Calculated properties

Nb4AlC2 (P63/mmc); r2SCAN; volume 14.4 Å³/atom
LaTaN3 (P21/c); r2SCAN; volume 13.7 Å³/atom
wurtz-stannite Cu2CdSiSe4; HSE06+D3; volume 21.7 Å³/atom
Th4Ni2C5 (Pmmm); r2SCAN; volume 15.9 Å³/atom
LiSb4Te7 (Cm), ISPIN = 1; r2SCAN+rVV10; volume 30.9 Å³/atom
Y4O4S3 (Amm2); r2SCAN; volume 16.9 Å³/atom
Mg2Pd3Au (Cmmm); r2SCAN; volume 15.9 Å³/atom
Y5TeS5 (C2/m); r2SCAN; volume 24.6 Å³/atom
YPd2O4 (I41/a); r2SCAN; volume 11.8 Å³/atom
LiBa2Ag3Bi4 (P-4m2); r2SCAN; volume 29.3 Å³/atom
Li3CuO2F2 (Cmmm); r2SCAN+U+rVV10; volume 8.5 Å³/atom
SrLaTa2O3N3 (R32); HSE06; volume 13.1 Å³/atom